Simulation summary

DFT (PBEsol) run on δ′-dititanium nitride finished: mean density of states in a window of roughly ±0.4 eV centred on EF = 0.471 states/eV per atom
r2SCAN meta-GGA run on CoNiInSb (cobalt nickel indium antimonide) (space group Pmn21) finished: mean density of states in a window of roughly ±0.4 eV centred on EF = 0.629 states/eV per atom
SG4 run on HfTiN (hafnium titanium nitride) (space group P2/m) finished: mean density of states in a window of roughly ±0.4 eV centred on EF = 0.690 states/eV per atom
WC run on ZrNi2Si2 (space group I4/mmm) finished: mean density of states in a window of roughly ±0.4 eV centred on EF = 0.599 states/eV per atom
DFT-LDA run on 2H-AuAlO2 finished: mean density of states in a window of roughly ±0.4 eV centred on EF = 0.292 states/eV per atom
DFT (PBEsol) run on VGeO2 (space group R-3m) finished: mean density of states in a window of roughly ±0.4 eV centred on EF = 0.623 states/eV per atom, maximum local spin moment = 0.000 μB
DFT (PBEsol) run on MgAlY6C2 (space group P4/mmm), 2 + 2 superlattice finished: mean density of states in a window of roughly ±0.4 eV centred on EF = 0.739 states/eV per atom
DFT (PBEsol) run on Ti2AlInN (titanium aluminum indium nitride) (space group P2/c), 2 + 2 superlattice finished: mean density of states in a window of roughly ±0.4 eV centred on EF = 0.518 states/eV per atom
DFT-LDA run on MnS2 (space group P-3m1) finished: mean density of states in a window of roughly ±0.4 eV centred on EF = 0.649 states/eV per atom, spin polarization around the Fermi energy = -20.18 %, maximum local spin moment = 2.240 μB [experiment: MnS2 (pyrite, Pa-3): ordered moment = 5 μB (for Mn)]
SCAN+rVV10 run on Cu2SiGeAs2S2 (space group R3m), 1 + 1 superlattice finished: mean density of states in a window of roughly ±0.4 eV centred on EF = 0.073 states/eV per atom
GAM run on Ti3Mn3O (titanium manganese oxide) (space group P31m), 1 + 1 superlattice finished: mean density of states in a window of roughly ±0.4 eV centred on EF = 0.780 states/eV per atom, spin polarization around the Fermi energy = -3.39 %, maximum local spin moment = 3.340 μB
MS-PBEl run on BaSrAu2Si2 (barium strontium gold silicide) (space group P-6m2), 1 + 1 superlattice finished: mean density of states in a window of roughly ±0.4 eV centred on EF = 0.567 states/eV per atom
DFT (PBEsol) run on V-Zn-Ga compound VZnGa2 (space group I-4m2) finished: mean density of states in a window of roughly ±0.4 eV centred on EF = 0.539 states/eV per atom
DFT (PBEsol) run on hcp Ru (space group P63/mmc) finished: mean density of states in a window of roughly ±0.4 eV centred on EF = 0.805 states/eV per atom
MS0 run on Zr2Cu2SiGeP2 (space group P21/m), 2 + 2 superlattice finished: mean density of states in a window of roughly ±0.4 eV centred on EF = 0.173 states/eV per atom
DFT (PBEsol) run on ZrHf2Se (zirconium hafnium selenide) (space group Cmcm) finished: mean density of states in a window of roughly ±0.4 eV centred on EF = 0.617 states/eV per atom